A neutral S vacancy in NaAg3S2 in Fd-3m (24-atom cell) was studied in DSH, where its calculated widest gap near the Fermi level equals 1.457 eV and its calculated gap between filled and empty levels equals 1.457 eV. Within hybrid DFT (HSE06), Ba$_2$SrTeO$_6$ in R$\bar{3}$, no. 148 is found to have a calculated widest gap near the Fermi level of 5.298 eV and a calculated gap between filled and empty levels of 5.298 eV.